Computed values

half-Heusler HfPtGe, +3.6% axial strain in the [001] direction by PET-OMAD-S (machine-learned potential) → strain energy per atom 8.626 meV/atom, uniaxial stress σ (positive in tension) 4.064 GPa
2H-barium nickel trioxide in No. 194, ε_biax = -1.5% in the (10-10) plane by vdW-DF-C09 → strain energy per atom 4.477 meV/atom, mean in-plane stress (negative in compression) -3.748 GPa
Cd4Zn3S5Te2 in No. 160, ε_biax = +1% in the (0001) plane by Stillinger-Weber (force field) → strain energy per atom 2.277 meV/atom, mean in-plane stress (negative in compression) 1.448 GPa
scheelite zirconium orthogermanate, ε_biax = +0.75% in the (001) plane by rigid-ion Morse (force field) → strain energy per atom 2.199 meV/atom, mean in-plane stress (negative in compression) 4.389 GPa
ordered PbS0.25Te0.75 in No. 12, +1.5% axial strain in the [010] direction by PBEsol → strain energy per atom 1.081 meV/atom, uniaxial stress σ (positive in tension) 0.744 GPa
NaYSeTe in I212121, -0.8% biaxial strain in the (001) plane by PBEsol (remark: doubtful: it relaxed to a cell whose proportions differ from the given one's by over 8%) → strain energy per atom 0.926 meV/atom, mean in-plane stress (negative in compression) -0.582 GPa
Li2PbGeS3Se in No. 8, +2% biaxial strain in (010), no Poisson relaxation by PBEsol → strain energy per atom 4.775 meV/atom, mean in-plane stress (negative in compression) 1.691 GPa
Cu10InSn in C2/m, -2.4% biaxial strain in the (010) plane, other dimensions held by HSE06 → strain energy per atom 13.09 meV/atom, mean in-plane stress (negative in compression) -6.829 GPa